DFT results

| Compound | Case | Functional | Remark | Result |
|---|---|---|---|---|
| gaseous NbCl2 | - | ωB97M-V//PBE0-D3(BJ) | - | relative energy of the broken-symmetry doublet (quartet = 0) 50.0 kJ/mol |
| gaseous IrCl2 | - | ωB97M(2)//PBE0-D3(BJ) | spin-orbit coupling is treated only roughly | relative energy of the broken-symmetry doublet (quartet = 0) 48.5 kJ/mol |
| gaseous TaBr2 | - | ωB97M-V//PBE0-D3(BJ) | a ground state's spin is unsure | relative energy of the broken-symmetry doublet (quartet = 0) 3.4 kJ/mol |
| gaseous MoF3 | - | PBE0-D3(BJ) | - | relative energy of the broken-symmetry doublet (quartet = 0) 64.4 kJ/mol |
| gaseous IrF2 | - | ωB97M(2)//PBE0-D3(BJ) | - | relative energy of the broken-symmetry doublet (quartet = 0) 38.2 kJ/mol |
| gaseous TiMe | - | ωB97M-V//PBE0-D3(BJ) | - | relative energy of the broken-symmetry doublet (quartet = 0) 19.6 kJ/mol |
| gaseous Mo(iPr-amd)3 | iPr-amd: N,N'-diisopropylacetamidinato | ωB97M-V//PBE0-D3(BJ) | - | relative energy of the broken-symmetry doublet (quartet = 0) 87.5 kJ/mol |
| gaseous ZrI | - | ωB97M-V//PBE0-D3(BJ) | spin-orbit coupling is treated only roughly | relative energy of the broken-symmetry doublet (quartet = 0) 12.1 kJ/mol |
| gaseous CoO | - | PBE0-D3(BJ) | - | energy of the broken-symmetry doublet relative to the quartet 66.3 kJ/mol |
| gaseous CoCl2(NHMe2) | - | ωB97M(2)//PBE0-D3(BJ) | - | relative energy of the broken-symmetry doublet (quartet = 0) 50.4 kJ/mol |
| gaseous RuHF2 | - | ωB97M(2)//PBE0-D3(BJ) | - | relative energy of the broken-symmetry doublet (quartet = 0) 62.3 kJ/mol |